First-principles data

crystal	space group	method	remark	highest Γ-point phonon frequency [1/cm]
Ag4BaPd2	I4/mmm	GGA-PBEsol	without LO-TO splitting	190
Pb2S3Se2Zn3	R3m	GGA-PBEsol	without LO-TO splitting	301